DFT results

## Ba<sub>3</sub>Zn<sub>2</sub>As<sub>4</sub> in C2/m, no. 12, (10-1) face
r2SCAN+rVV10 results
specific surface energy: 0.72 J m⁻²

## Mo4GaAlC2 in P-6m2, (0001) surface
r2SCAN meta-GGA results
specific surface energy: 2.36 J m⁻²

## Sc2Ni3Be in R-3m, (01-12) surface, no spin
r2SCAN meta-GGA results
specific surface energy: 1.83 J m⁻²

## chalcopyrite CuAlTe<sub>2</sub>, (102) face
r2SCAN+rVV10 results
specific surface energy: 0.57 J m⁻²

## K2SrP4O12 in I-4, (213) surface
r2SCAN meta-GGA results
specific surface energy: 0.43 J m⁻²

## NiMnIn<sub>2</sub>O<sub>6</sub> in P2<sub>1</sub>/c, no. 14, (11-3) face
r2SCAN+U results
specific surface energy: 1.48 J m⁻²

## Ba<sub>3</sub>MgRe<sub>2</sub>O<sub>9</sub> in P-3m1, no. 164, (01-12) face
r2SCAN meta-GGA results
specific surface energy: 1.04 J m⁻²

## ZrMo<sub>7</sub> in P4/mmm, no. 123, (210) face
DFT (PBEsol) results
specific surface energy: 3.21 J m⁻²

## TaNbB in Cmcm, (041) surface
r2SCAN+rVV10 results
specific surface energy: 3.34 J m⁻²

## Ca<sub>5</sub>Au<sub>2</sub>N<sub>4</sub> in P4/ncc, no. 130, (100) face
r2SCAN meta-GGA results
remark: may be polar
specific surface energy: 0.88 J m⁻²

## Sr2Cu2ZnO2S2 in I4/mmm, (107) surface
r2SCAN meta-GGA results
specific surface energy: 0.80 J m⁻²

## SrTb<sub>2</sub>O<sub>4</sub> in Pnma, no. 62, (001) face
r2SCAN meta-GGA results
specific surface energy: 0.98 J m⁻²

## PbCu<sub>2</sub>O<sub>2</sub> in C2/c, no. 15, (021) face
r2SCAN+rVV10 results
specific surface energy: 0.83 J m⁻²

## Cu<sub>7</sub>Ge<sub>3</sub> in C2/m, no. 12, (11-2) face
r2SCAN meta-GGA results
specific surface energy: 0.84 J m⁻²

## LuMgAg in P-62m, no. 189, (21-31) face
r2SCAN meta-GGA results
specific surface energy: 1.15 J m⁻²

## Zn<sub>2</sub>Si<sub>2</sub>SbAs<sub>3</sub> in C2, no. 5, (001) face
r2SCAN+rVV10 results
remark: may be polar
specific surface energy: 1.00 J m⁻²

## SrPbO<sub>2</sub> in C2/c, no. 15, (22-1) face
r2SCAN meta-GGA results
specific surface energy: 0.46 J m⁻²

## Sm-type Tb, (0001) face
r2SCAN+rVV10 results
specific surface energy: 1.25 J m⁻²

## DyRh2Si2 in P4/nmm, (100) surface
r2SCAN meta-GGA results
specific surface energy: 1.73 J m⁻²

## Ag<sub>2</sub>ZnBr<sub>2</sub>Cl<sub>2</sub> in C2, no. 5, (11-1) face
r2SCAN+rVV10 results
remark: perhaps lowered by a distortion
specific surface energy: 0.31 J m⁻²

## triclinic BiTaO<sub>4</sub>, (001) face
r2SCAN meta-GGA results
specific surface energy: 0.74 J m⁻²

## BiOS in Cmce, no. 64, (311) face
r2SCAN+rVV10 results
remark: perhaps lowered by a distortion
specific surface energy: 0.58 J m⁻²

## ZrNi<sub>4</sub>Zn in F-43m, no. 216, (311) face, no spin
r2SCAN meta-GGA results
specific surface energy: 2.24 J m⁻²

## CuMg<sub>2</sub>AlSe<sub>4</sub> in I-42m, no. 121, (101) face
r2SCAN+rVV10 results
specific surface energy: 0.66 J m⁻²